Simulation summary

Y3Sc4N7 (C2/m), C2/m order with 43% unlike pairs by r2SCAN -> energy relative to the C2/m ordering with 48% unlike pairs -0.921 meV atom⁻¹